Simulation summary

At the r²SCAN+rVV10 level, the band of the symmetric Si-C stretch of CH3 bonded to Si (one mode per cell) at the reacting site after the step SiMe3(NMe2) → SiMe3* + NMe2* on W(110) with a (2×1) half-layer of O in threefold hollows (1.1 nm² cell) (remark: not checked against measurements; the product may have lower forms) shows a surface-normal component of the infrared intensity per cell of 0.4 km/mol. According to LDA, the antipolar Pbca phase of Hf$_{0.5}$Zr$_{0.5}$O$_2$ with Ho substituted on 18.8% of the cation sites and 4.69% of the O sites vacant for charge compensation (stress-free, one quasi-random Hf13Zr13Ho6O61 cell) (remark: not checked against measurements; the polar phase is strongly distorted; a more distorted form of the stress-free polar phase is lower; the antipolar phase is strongly distorted; a more distorted form of the stress-free antipolar phase is lower) has an energy difference from the polar Pca2_1 phase, E − E(Pca2_1) of -18.8 meV per formula unit. According to G0W0@ωB97X-D3(BJ)//ωB97X-D3(BJ), gaseous ZnF2 (name: zinc difluoride) (remark: not checked against measurements) has an electron binding energy of occupied level 2, numbered downward from the highest with degenerate levels taken together of 14.6 eV, an electron binding energy of occupied level 3, numbered downward from the highest with degenerate levels taken together of 15.0 eV, an electron binding energy of occupied level 4, numbered downward from the highest with degenerate levels taken together of 15.0 eV, an electron binding energy of occupied level 5, numbered downward from the highest with degenerate levels taken together of 19.5 eV, an electron binding energy of occupied level 6, numbered downward from the highest with degenerate levels taken together of 19.5 eV and an electron binding energy of occupied level 7, numbered downward from the highest with degenerate levels taken together of 35.5 eV. At the r2SCAN level, W on the Hf site neighboring H at an interstitial site in ordered Hf$_{0.5}$Zr$_{0.5}$O$_2$ (space group Pc) (polar orthorhombic phase, Hf and Zr in alternate (001) planes, charge -2, C1 symmetry) shows a H–W bond length at the defect of 1.709 Å and a net spin magnetic moment of 1 μ_B.